DFT results

Formula; Symmetry; Case; Functional; Remark; Result
hydroxylated α-Al2O3(0001) (15.3 bridging OH/nm²); -; "N atom (in C12H30HfN3; bonded to 2 C and Hf; one of 3 alike) of the adsorbed product of the step O-H* + Hf(NEt2)4 → O-Hf(NEt2)3* + HNEt2, surface concentration Γ = 0.73 nm⁻²"; HSE06 ΔSCF on r2SCAN+rVV10 geometries; "not checked against measurements; the product may have lower forms"; core-level N 1s binding-energy shift (relative to N bonded to 2 C and Hf in gaseous Hf(NEt2)4) -1.42 eV
pristine TiN(100); -; "N atom (in C9H17HfN2; bonded to 2 C and Hf, and to Ti of the surface; one of 2 alike) of the adsorbed product of the step HfCp(NMe2)3 → Hf(C5H5)(NMe2)2* + NMe2*, surface concentration Γ = 0.86 nm⁻²"; RPBE ΔSCF on r2SCAN+rVV10 geometries; "not checked against measurements; the program warned about the relaxation's electronic state; the product may have lower forms; the hole is probably overscreened in this small cell"; N 1s CLS (ref.: N bonded to 2 C and Hf in HfCp(NMe2)3 gas, WF of adsorbate-free surface added) -1.13 eV
alpha-quartz SiO2; P3221; N on O's site next to Sn on Si's site, charge -1, atom: N with 1 Si at 1.64 Å and 1 Sn at 1.90 Å, part of the defect; HSE06 ΔSCF on r2SCAN geometries; such values missed their lab check; N 1s core-level binding energy shift relative to substitutional N on the O site in charge state -1 0.61 eV
tungstenite (WS2); P63/mmc, hexagonal; complex of a N substitutional on S and a vacant S site (N(S)–Va(S)), 2H polytype, at the measured lattice, charge +1, atom: N with 3 W at 1.94 Å, part of the defect; r2SCAN ΔSCF; such values missed their lab check; "N 1s core-level binding energy shift relative to substitutional N on the S site in charge state -1 2.45 eV; initial-state term of ΔEB(N 1s) (reference: N on the S site, defect charge -1) 2.37 eV; final-state component of the N 1s CLS (vs. N_S with q = -1) 0.08 eV"
HfSiO4; I41/amd, tetragonal; complex of a N substitutional on O and a H interstitial defect (N(O)–H(i)), charge 0, atom: N with 1 H at 1.03 Å, 1 Si at 1.70 Å and 2 Hf at 2.17 to 2.29 Å, part of the defect; r2SCAN ΔSCF; such values missed their lab check; "N 1s core-level binding energy shift relative to substitutional N on the O site in charge state -1 2.26 eV; initial-state term of ΔEB(N 1s) (reference: N on the O site, defect charge -1) 1.72 eV; final-state component of the N 1s CLS (vs. N_O with q = -1) 0.54 eV"
uncovered (110) face of molybdenum; -; N atom (bonded to 3 C, and to Mo of the surface) of intact adsorbed NMe3, surface concentration Γ = 0.89 nm⁻²; r2SCAN ΔSCF on r2SCAN+rVV10 geometries; not checked against measurements; "core-level N 1s binding-energy shift (relative to N bonded to 3 C in gaseous NMe3, after adding the adsorbate-free surface's work function) 0.26 eV; initial-state part of the N 1s shift (relative to N bonded to 3 C in gaseous NMe3, after adding the adsorbate-free surface's work function) 2.90 eV; final-state (screening) part of the N 1s shift (relative to N bonded to 3 C in gaseous NMe3, after adding the adsorbate-free surface's work function) -2.64 eV"
BN; F-43m, cubic; vacant N site (Va(N)), charge -1, atom: N with 4 B at 1.54 to 1.56 Å, 2.6 Å from the defect; HSE06 ΔSCF on r2SCAN geometries; such values missed their lab check; N 1s XPS chemical shift relative to the defect-free host -0.83 eV
pristine RuAl(110); -; N atom (bonded to 3 F, and to Ru of the surface) of intact adsorbed NF3, surface concentration Γ = 1.00 nm⁻²; PBEsol ΔSCF on r2SCAN+rVV10 geometries; "not checked against measurements; at best metastable, as a reacted form is lower"; shift in N 1s core ionisation energy (binding energy plus adsorbate-free surface work function) relative to nitrogen attached to 3 F in NF3 gas -5.34 eV
Ru(0001), with a quarter layer of O in hcp hollows (2×2); -; "N atom (in C2H6N; bonded to 2 C, and to 2 Ru of the surface) of the adsorbed product of the step Ti(NMe2)4 → Ti(NMe2)3* + NMe2*, coverage 0.99 per nm²"; PBEsol ΔSCF on r2SCAN+rVV10 geometries; "not checked against measurements; the product may have lower forms"; N 1s BE shift vs. N bonded to 2 C and Ti in Ti(NMe2)4(g) (adsorbate-free surface WF added) 1.18 eV
uncovered (110) face of tungsten; -; "N atom (in C2H6N; bonded to 2 C, and to 2 W of the surface) of the adsorbed product of the step SiMe3* → SiMe2* + Me* (earlier: SiMe3(NMe2) dissociates at its bond to NMe2), surface concentration Γ = 0.88 nm⁻²"; r2SCAN ΔSCF on r2SCAN+rVV10 geometries; "not checked against measurements; the product may have lower forms"; "N 1s core-level shift vs. N bound to 2 C and Si in gas-phase DMATMS after adding the work function of the adsorbate-free surface -0.21 eV; initial-state shift ΔE_init(N 1s) relative to N bonded to 2 C and Si in a free SiMe3(NMe2) molecule, corrected by adding the work function of the slab without adsorbate 2.70 eV; final-state component of the N 1s CLS vs N bonded to 2 C and Si in Me3SiNMe2(g), with the adsorbate-free surface work function Φ added -2.91 eV"
Si2N2O; Cmc21, orthorhombic; complex of an O antisite on the N site and a vacant Si site (O(N)–Va(Si)), charge -1, atom: N with 1 N at 1.57 Å and 2 Si at 1.74 to 1.80 Å, 1.2 Å from the defect; HSE06 ΔSCF on r2SCAN geometries; such values missed their lab check; N 1s XPS chemical shift relative to the defect-free host 0.08 eV
c-Si; -; complex of a substitutional N atom and a H interstitial defect (N(Si)–H(i)), charge 0, atom: N with 3 Si at 1.83 to 1.84 Å, part of the defect; r2SCAN ΔSCF; "such values missed their lab check; one k-point can split like atoms by about 0.3 eV"; "N 1s core-level binding energy shift relative to substitutional N on the Si site in charge state -1 0.52 eV; initial-state term of ΔEB(N 1s) (reference: N on the Si site, defect charge -1) 0.41 eV; final-state component of the N 1s CLS (vs. N_Si with q = -1) 0.11 eV"